Computed values

Within RPBE//rev-vdW-DF2, an adlayer of SiH3 on Si-terminated PtSi(011) (axes b < a < c) (1.58 nm² surface supercell) (remark: not checked against measurements) is found to have a mean formation energy per adsorbate at 7.6 per nm², against SiH4(g) and H2(g) of 0.08 eV, a mean formation energy per adsorbate at 8.9 per nm², against SiH4(g) and H2(g) of 0.37 eV and a mean formation energy per adsorbate at 10.1 per nm², against SiH4(g) and H2(g) of 0.64 eV.
the aqueous cleavage of the P-O bond of PO(OH)2-OSi(OH)3 (a cluster model of phosphosilicate glass) by F⁻ (plus 3 explicit H2O, etchant conc. 1 M, proceeding associatively) was studied in LC-ωPBE-D3(BJ)/SMD//B3LYP-D4 (remark: this method missed its lab check), where its ΔG of the reactant complex vs. separated reactants (25 °C) equals -28.9 kJ/mol, its Gibbs energy of activation for TS1 measured from the separated reactants (P-F formation and H transfer, 25 °C) equals 80.2 kJ/mol, its ΔG(INT) vs. separated reactants (adduct, 25 °C) equals 65.4 kJ/mol, its relative Gibbs energy of TS2 (P-O cleavage and H transfer, 25 °C, separated reactants = 0) equals 87.5 kJ/mol and its Gibbs free energy change from the separated reactants to the product complex at 25 °C equals -26.3 kJ/mol.
A free-standing 0.48 nm diameter [100] nanowire of RuAl (Pm-3m) (4 atoms per repeat, as Al2Ru2) was studied in PBEsol on rescaled r²SCAN geometries (remark: this method missed its lab check on elements' work functions), where its Φ equals 4.02 eV.
Within transition-state theory on rev-vdW-DF2//r²SCAN+rVV10, Si2Cl6 adsorbed on a full inhibitor layer of aniline (bound by aniline → C6H6N* + ½ H2; 2.0 per nm²) on bare W(110) (1.48 nm² cell, gas at 10 Pa) (remark: not checked against measurements; with estimated vibrations) is found to have a log10 of the fractional coverage of physisorbed or chemisorbed intact molecules in equilibrium with the gas at 400 °C, not counting reactions of 0.0.
Within r²SCAN+rVV10, the band of the O-H stretch of OH bonded to two Zr (one mode per cell) at the reacting site before the step O-H* + SiMe3(NMe2) → O-SiMe3* + HNMe2 on hydroxylated monoclinic ZrO2(-111), with 4.5 bridging OH per nm² (1.3 nm² cell) is found to have a mean bond distance of the stretching bonds of 0.964 Å and a Cartesian interatomic force constant along the bond of 48.6 eV/Å².
Sc-doped zinc-blende AlN (33.3% of cations replaced) (zero external stress, random alloy modelled by one Al32Sc16N48 SQS) was studied in r²SCAN+rVV10 (remark: not checked against measurements), where its energy relative to the wurtzite-type (B4) structure equals 43.9 meV per formula unit.
Within r²SCAN+SOC, PtMg3 (P6_3/mmc) (geometry optimized at the r²SCAN level) is found to have a Sharvin conductance per unit area through the (0001) plane of 0.501 ×10¹⁵ S/m², a Sharvin conductance per unit area through the (10-10) plane of 0.592 ×10¹⁵ S/m², a Sharvin conductance per unit area through the (11-20) plane of 0.586 ×10¹⁵ S/m² and a Sharvin conductance per unit area through the (10-11) plane of 0.597 ×10¹⁵ S/m².
an Cu atom inserted into amorphous Ru37Ta37N26 (inserted into the largest voids, then relaxed, average over sites) was studied in r²SCAN (remark: a learned potential made the glass), where its q_Bader(Cu) at the energy minimum equals -0.07 e, its Bader atomic volume of Cu in the relaxed resting position equals 12.1 Å3, its magnetic moment of Cu at its equilibrium site equals 0.0 Bohr magnetons and its relaxed NN distance around Cu equals 2.03 Å.
Within transition-state theory on PBE0-D3(BJ), the gas-phase reaction WBr5 + NH3 → WBr4(NH2) + HBr (remark: not checked against measurements; spin-orbit coupling is treated only roughly; the barrier from the reactants' complex may be much higher) is found to have a base-10 logarithm of the per-molecule reaction rate in s⁻¹ at 200 °C and p(co-reactant) = 100 Pa of 0.1, a base-10 logarithm of the per-molecule reaction rate in s⁻¹ at 300 °C and p(co-reactant) = 100 Pa of 0.5 and a base-10 logarithm of the per-molecule reaction rate in s⁻¹ at 400 °C and p(co-reactant) = 100 Pa of 0.8.
the gas-phase DEA reaction ReO3Br + e⁻ → ReO3 + Br⁻ was studied in CCSD(T)//ωB97X-D3(BJ) (remark: not checked against measurements; some of this molecule's thresholds have a large triples correction), where its thermochemical threshold at 0 K equals 0.30 eV.
The IDB* inversion domain boundary on (11-20) in ZnO (P6_3mc) was studied in PBEsol on r²SCAN geometries (remark: not checked against measurements), where its fault energy per unit area equals 187 mJ/m².
Sn segregant at the N-terminated Cu(111)/TiN(111) coincidence interface (on the highest-compression Cu site, 1 solute per 0.66 nm², 4:3 surface-cell ratio, 30° in-plane rotation, TiN under -2.4% and -2.4% strain) was studied in r²SCAN (remark: not checked against measurements; an idealized interface, with no sites tried inside the TiN), where its solute segregation energy, referenced to a substitutional site in bulk Cu (negative values favour segregation) equals 0.57 eV.
Within RPA@PBEsol//r²SCAN+rVV10, adsorbed AlCl3 on bare Cu(100) (molecular adsorption, coverage 0.99 nm⁻²) (remark: not checked against measurements; counts from the monomer, though the vapour can be largely dimers) is found to have an adsorption energy, defined as E(adsorbate/surface) − E(surface) − E(free adsorbate) of -1.26 eV.
Within PBEsol on rescaled r²SCAN geometries, a freestanding 0.57 nm (001) film of TaP (I4_1md) (Ta-terminated upper face, dissimilar lower face, 4 atomic layers, 300 K, current flow along the in-plane <100> axis of lower conductance) (remark: not checked against measurements; functionals differ widely on its moments) is found to have a ballistic-limit G/W of 4.89 G₀/nm, a ballistic conductance per unit area of 0.668 ×10¹⁵ S/m², a (G_bal/A)/(G_bal/A)_bulk of 13.1, a σ/σ_bulk (same constant τ) of 6.18 and a percentage of ballistic conductance carried by majority-spin electrons of 53 %.
Within rev-vdW-DF2, the reaction Al(CH3)3* → Al(CH3)2* + CH3* on Al/Sc-terminated Al3Sc(111) precovered with 8.6 Cl per nm² (1.16 nm² surface supercell) is found to have an Al–C distance in the transition state, breaking bond of 2.36 Å, an absolute value of the transition-state imaginary frequency, frozen slab of 60 cm-1, a q_ads(TS), net Bader charge of -0.24 e and a zero-point energy correction to the forward activation energy of 0.04 eV.
O_i in an Ru(0001)/a-HfO2/Ru(0001) stack (d = 2.2 Å from the electrode's outermost plane, interface 1, 10.5×10¹³ cm^-2) was studied in HSE (remark: one site in one model; run without spin), where its ΔN_Bader of the electrode due to the defect (positive for electrons gained) equals -0.95 and its q_B(O), the net Bader charge equals -1.32 e.